DFT results

At the vdW-DF2 level, the neutral sulfur vacancy (next to 1 Sn and 2 W) in a sheet of MoS$_{6}$SnW (27-atom cell) shows an ionization potential of 5.71 eV.
At the MACE-MPA-0 (machine-learned potential) level, B$_{3}$CV$_{6}$ (C2/m) shows a shear modulus (Hill average) of 91.98 GPa, a Young's modulus (Hill average) of 243.1 GPa, a highest zone-centre vibration of the computed cell of 546.3 cm⁻¹, an energy of mixing from V3C2 and V3B2 in the Cmcm structure of -56.29 meV/atom, a Poisson's ratio (Hill average) of 0.321 and a longitudinal speed of sound in a polycrystal of 7.844 km/s.
At the r²SCAN+D4 level, the (100) surface plane of Al$_{5}$As$_{3}$P$_{2}$ (C2) (17.7 Å film) shows a surface energy of 1.80 J/m2.
According to vdW-DF3-opt2, CHf$_{2}$Ni (Cmcm) has a computed band gap of 0.00 eV.
At the r2SCAN meta-GGA level, an yttrium substitutional on barium in AuBa$_{6}$Pt$_{2}$ (P$\bar{3}$1m) (1 in 18) shows a density of states within about 0.4 eV of the Fermi level of 0.701 states/eV per atom.
According to AM05, the (100) surface plane of Au$_{3}$BaGe (I4mm) (11.9 Å film) (remark: doubtful: it includes the strain energy of another functional's geometry) has a surface energy of 0.90 J/m2.
According to DFT (PBEsol), a gold substitutional on silver (14-fold site) in Ag$_{8}$Cu$_{4}$La (C2/m) (1 in 16) has a substitution energy of -0.38 eV.
According to DFT (PBEsol), a gold substitutional on palladium (site 1 of 2) in InPd$_{2}$ (Pnma) (1 in 16) has a density of states within about 0.4 eV of the Fermi level of 0.374 states/eV per atom.
According to r2SCAN meta-GGA, a zinc substitutional on indium (site 8 of 8) in GaIn$_{4}$Mg$_{2}$ (P1) (1 in 16) has a lattice constant a of 6.420 Å, a lattice constant b of 6.998 Å, a lattice constant c of 7.827 Å, a mean distance from the doped site to its 12 nearest neighbours of 3.102 Å and a change in volume per atom of -1.720 %.
At the HSE06 hybrid DFT level, the (110) surface plane of CuGaY$_{2}$ (P4/mmm) (9.7 Å film) shows a density of states within about 0.2 eV of the Fermi level of 0.548 states/eV per atom.
At the HSE06 hybrid DFT level, an oxygen substitutional on nitrogen (site 1 of 2) in Al$_{4}$N$_{3}$P (Cmc2$_{1}$) (1 in 18) shows a computed widest gap near the Fermi level of 1.222 eV, a computed gap between filled and empty levels of 1.222 eV, a net spin moment of the cell of 1 μB and a largest spin moment on one atom of 0.084 μB.
At the MS-PBEl level, the (110) surface plane of AlMn$_{2}$Si (P4/mmm) (8.1 Å film) shows a magnetic moment of 1.16 μB/atom.
According to r2SCAN meta-GGA, TaCo6Al (P-6m2) has a density of states within about 0.4 eV of the Fermi level of 0.962 states/eV per atom, a spin polarisation near the Fermi level of -66.90 % and a largest spin moment on one atom of 1.363 μB.
At the MACE-MPA-0 (machine-learned potential) level, CrIr$_{4}$ (I4/m) shows an elastic constant C44 of 238.7 GPa, a Poisson's ratio (Hill average) of 0.261, a longitudinal speed of sound in a polycrystal of 5.735 km/s, a transverse speed of sound in a polycrystal of 3.263 km/s and an elastic Debye temperature of 447.3 K.
At the PET-OMAD-S (machine-learned potential) level, Ge$_{2}$MgRu$_{2}$ (I4/mmm) shows a shear modulus (Hill average) of 32.75 GPa, a Young's modulus (Hill average) of 90.64 GPa, an elastic constant C11 of 187.8 GPa, an elastic constant C12 of 96.58 GPa, an elastic constant C13 of 104.5 GPa and an elastic constant C33 of 183.8 GPa.
At the DFT (PBEsol) level, Ca$_{5}$Sc$_{3}$ (Cmmm) shows a formation energy of 0.26 eV/atom.